We ran r²SCAN+SOC on the (100) surface of ScPt2Si2 (P4/nmm) (11.6 Å film) (remark: doubtful: it includes the strain energy of another functional's geometry) and found that its surface energy is 1.61 J/m².
When the (100) surface of SrScPd2Al (I-4m2) (8.5 Å film) is calculated with HSE12s+SOC (remark: doubtful: it includes the strain energy of another functional's geometry), the surface energy is 1.02 J/m².
We ran PET-OMat-S (machine-learned potential) on the (100) surface of LiInS2 (lithium indium disulfide) (No. 33) (13.8 Å film) and found that its surface energy is 0.47 J/m².
When the (010) surface of Sc2Se3 (scandium sesquiselenide) (No. 70) (5.4 Å film) is calculated with DFT (PBEsol), the surface energy is 0.48 J/m².
We ran r²SCAN+rVV10 on Al5GaCo6 (010) (No. 65) (6.0 Å film) and found that its surface energy is 2.70 J/m².
We ran r2SCAN meta-GGA on Ag2Au3 (110) (No. 83) (9.0 Å film) and found that its surface energy is 1.15 J/m².
When the (110) surface of Ti5Ru4Rh (P4/mmm) (8.6 Å film) is calculated with r²SCAN+SOC (remark: doubtful: it includes the strain energy of another functional's geometry), the surface energy is 2.55 J/m².
When Bi2In2CuAg (110) (No. 22) (4.8 Å film) is calculated with HSEsol (remark: doubtful: it includes the strain energy of another functional's geometry), the surface energy is 0.45 J/m².
When Fe2MnGe (110) (No. 216) (7.9 Å film) is calculated with DFT (PBEsol), the surface energy is 2.14 J/m².
When GaZnIrTi (110) (No. 216) (6.5 Å film) is calculated with r²SCAN+SOC (remark: doubtful: it includes the strain energy of another functional's geometry), the surface energy is 1.57 J/m².
When BiSc3Te2 (110) (No. 139) (8.8 Å film) is calculated with r2SCAN meta-GGA, the surface energy is 0.40 J/m².
We ran r2SCAN meta-GGA on Ni2Co3Rh (11-20) (No. 156) (5.1 Å film) and found that its surface energy is 2.39 J/m².
When the (010) surface of Ag3SeF2 (Immm) (10.3 Å film) is calculated with DFT (PBEsol), the surface energy is 0.31 J/m².
When InCu2Sc2 (100) (No. 127) (14.3 Å film) is calculated with DFT-LDA (remark: doubtful: it includes the strain energy of another functional's geometry), the surface energy is 1.72 J/m².
When AgZrHf (110) (No. 107) (11.3 Å film) is calculated with DFT (PBEsol), the surface energy is 1.97 J/m².
When Zn3MgSeTe3 (010) (No. 8) (8.5 Å film) is calculated with HISS (remark: doubtful: it includes the strain energy of another functional's geometry), the surface energy is 0.27 J/m².
We ran rev-vdW-DF2 on Ca5SrS6 (010) (No. 12) (18.1 Å film) (remark: doubtful: it includes the strain energy of another functional's geometry) and found that its surface energy is 1.14 J/m².
We ran HSE06 hybrid DFT on the (11-20) surface of Co2NiAl3 (P3m1) (5.4 Å film) (remark: doubtful: it includes the strain energy of another functional's geometry) and found that its surface energy is 1.52 J/m².
When ZrHfSbAs (11-20) (No. 164) (5.8 Å film) is calculated with r2SCAN meta-GGA, the surface energy is 1.45 J/m².
We ran BEEF-vdW on KHSe3 (100) (No. 2) (18.9 Å film) (remark: doubtful: it includes the strain energy of another functional's geometry) and found that its surface energy is 0.19 J/m².
When the (001) surface of Lu2Te3 (Fddd) (18.9 Å film) is calculated with r²SCAN+rVV10, the surface energy is 0.55 J/m².
When Al2InB2As5 (11-20) (No. 160) (5.7 Å film) is calculated with BEEF-vdW (remark: doubtful: it includes the strain energy of another functional's geometry), the surface energy is 0.38 J/m².
We ran r²SCAN+SOC on Y6C2N (010) (No. 12) (7.1 Å film) (remark: doubtful: it includes the strain energy of another functional's geometry) and found that its surface energy is 1.37 J/m².
We ran DFT (PBEsol) on SnGaIrCa (110) (No. 36) (11.8 Å film) and found that its surface energy is 1.27 J/m².
When Rb4CsF5 (100) (No. 12) (17.4 Å film) is calculated with HSE06 hybrid DFT, the surface energy is 0.42 J/m².
When NiK2O2 (110) (No. 139) (5.5 Å film) is calculated with r²SCAN+rVV10, the surface energy is 0.32 J/m².
When Ni3PdCo3 (100) (No. 107) (3.8 Å film) is calculated with MACE-MPA-0 (machine-learned potential), the surface energy is 2.21 J/m².
We ran PET-OMat-S (machine-learned potential) on AlZnZr2 (100) (No. 139) (6.4 Å film) and found that its surface energy is 1.44 J/m².
When InCu2Mg (10-10) (No. 194) (11.3 Å film) is calculated with mBEEF (remark: doubtful: it includes the strain energy of another functional's geometry), the surface energy is 1.31 J/m².
When GaNi2La2 (110) (No. 65) (11.3 Å film) is calculated with DFT (PBEsol), the surface energy is 1.25 J/m².
When the (11-20) surface of V2AlC (vanadium aluminium carbide) (No. 160) (5.8 Å film) is calculated with r²SCAN+D3(BJ)-ATM, the surface energy is 3.19 J/m².
When the (11-20) surface of TiIrGe (P-6m2) (8.5 Å film) is calculated with r2SCAN meta-GGA, the surface energy is 2.11 J/m².